Calculated properties

When MnPS3 in C2/m (+5.4% shear strain between [010] and [100]) is calculated with PBE, the net magnetic moment μ is 0.00 μB per atom.